DFT results

At the HSE06 on r2SCAN geometries level, the intrinsic-type stacking fault on the (111) plane of cubic SiC (carborundum) (space group F-43m, #216) (3% compressive strain normal to the plane, including the work done against the constant normal stress) (remark: not checked against measurements) shows a fault energy per unit area of 31.2 mJ/m².